Calculated properties

crystal	space group	system	theory	work function [eV]
Hg2In2Te	R-3m	(0001) surface	r2SCAN+rVV10	3.96